Compound, Space group, Functional, Remark, Magnetic moment [μB/atom]
tetragonal Ag2GeP2, I-42d, r2SCAN+rVV10, -, 0.0
tetragonal ThIr2Si2, P4/nmm, r²SCAN, -, 0.0
rhombohedral Ti3CdB4, R-3m, r²SCAN, -, 0.0
SnSe2, R-3m, HSE06+D3, -, 0.0
monoclinic RhReAs2Te2, P21, r²SCAN, -, 0.0
rhombohedral Hf2GeTeSe, R3m, r2SCAN+rVV10, -, 0.0
rhombohedral K2Ag2Cd, R-3m, r²SCAN, -, 0.0
RbAs2F7, C2, r²SCAN, -, 0.0
orthorhombic cadmium hafnate, Cmcm, GGA-PBE, -, 0.0
cubic NaTl2ScCl6, Fm-3m, r²SCAN, -, 0.0
orthorhombic vanadium arsenide, Cmcm, r²SCAN, -, 0.0
cubic AgYS2, Fd-3m, r²SCAN, -, 0.0
tetragonal NaAgSb, P4/nmm, r²SCAN, -, 0.0
tetragonal Cd2OF2, P-4m2, r2SCAN+D4, -, 0.0
monoclinic AsSeI, P21/c, r2SCAN+D4, -, 0.0
tetragonal TiNbCN, P4/mmm, r²SCAN, -, 0.0
trigonal GaAl3N4, P-3m1, HSE06, -, 0.0
hexagonal CeBeB, P-62m, r²SCAN, -, 0.0
hexagonal Ni2SbTe, P-6m2, r2SCAN+rVV10, -, 0.0
KLi3I4, I-42m, r²SCAN, -, 0.0
cubic Ti3Te, Pm-3n, r2SCAN+rVV10, the magnetic order is undecided, 0.3
monoclinic Ba3Ge2SiO9, C2/c, r2SCAN+rVV10, -, 0.0
cubic NaZrTcH6, F-43m, LDA, -, 0.0
tetragonal Li2MgSiSe4, I-4, r²SCAN, -, 0.0
orthorhombic rubidium hydroxide, Cmc21, r²SCAN, -, 0.0
KSrPd3Au, R3m, r²SCAN, -, 0.0
cubic Pb(BH4)2, Pa-3, r²SCAN, -, 0.0
rhombohedral NaSr3TaO6, R-3c, r²SCAN, -, 0.0
cubic Ge7Si, P-43m, r2SCAN+rVV10, -, 0.0
Ba2ZrTiO6, Amm2, r²SCAN, -, 0.0
tetragonal SrGa2Te4, I-4, r2SCAN+rVV10, -, 0.0
SiB3N3H4, Cm, r2SCAN+rVV10, -, 0.0